Simulation summary

DFT (LDA) gives 1T-CrTe<sub>2</sub> a computed band-gap energy of 0.00 eV.